Simulation summary

Compound & Case & Theory & Remark & Result \\
\hline
Pca2_1 Hf$_{0.5}$Zr$_{0.5}$O$_{2}$ (101) slab in vacuum (4 cation layers) & P$_{s}$ along c, interleaved Hf and Zr atomic layers, each surface carrying 3 H$_{2}$O and the positive one donating 1 H⁺ to the negative one, counts per 37 Å² cell & one-shot HSE06 on r2SCAN+rVV10 orbitals and geometries & not checked against measurements & surface formation energy (mean of both faces, relative to the crystal and free H2O at 0 K) 0.0 J m-2; E$_{rel}$ w.r.t. monoclinic P21/c bulk and H$_{2}$O(g) at 0 K 45.6 meV per cation; polymorph energy of the bulk from which the slab was cut, measured from the monoclinic (P21/c) bulk 66.1 meV per cation; ΔE$_{ads}$ per cell for H$_{2}$O on the clean film (negative for exothermic adsorption) -7.957 eV \\
a free-standing (010) film of 6 cation layers cut from non-polar orthorhombic (Pbcn) HfO2 & indexed on a 4.9 × 5.7 × 5.2 Å cell, bare & r2SCAN+rVV10 & not checked against measurements & surface formation energy (mean of both faces) 1.7 J m-2; total energy relative to the bulk m-phase (P21/c) 582.7 meV per cation; polymorph energy of the bulk from which the slab was cut, measured from the monoclinic (P21/c) bulk 120.4 meV per cation; magnitude of the vacuum-level step across the film 0.00 eV \\
Pca2_1 ZrO$_{2}$ (101) slab in vacuum (4 cation layers) & polar axis [001], adsorbed species: OH⁻ (positive face) and H⁺ (negative face), 1 each per 37 Å² & r2SCAN on r2SCAN+rVV10 geometries & not checked against measurements & surface formation energy (mean of both faces, relative to the crystal and free H2O at 0 K) 1.2 J m-2; E$_{rel}$ w.r.t. monoclinic P21/c bulk and H$_{2}$O(g) at 0 K 733.4 meV per cation; polymorph energy of the bulk from which the slab was cut, measured from the monoclinic (P21/c) bulk 50.0 meV per cation; energy of reaction of the pristine film with H$_{2}$O, per charge pair formed on its faces (negative if exothermic) -2.593 eV \\